| formula | symmetry | system | method | remark | result |
|---|---|---|---|---|---|
| Na3NdSc2Te6 | C2/m | Zr on Nd's site | DD-RSH-CAM | 4f levels left out | transition level above valence band (+1/0) 1.19 eV; transition level below conduction band (+1/0) 0.63 eV; transition level above valence band (0/-1) 1.77 eV; transition level below conduction band (0/-1) 0.05 eV |
| Gd2Cu2Cd | P4/mbm | (201)-oriented surface, outermost layer Cu, subsurface Gd | r²SCAN | - | surface energy 1.06 J/m² |
| Fe5Co | P-3m1 | (11-20)-oriented surface, outermost layer Fe5Co, subsurface Fe5Co | r²SCAN | - | surface energy 2.58 J/m² |
| rock-salt LiI | - | Li vacancy hopping, q = -1 | r²SCAN | - | migration barrier (one hop, over the shortest distance, 4.26 Å) 0.27 eV |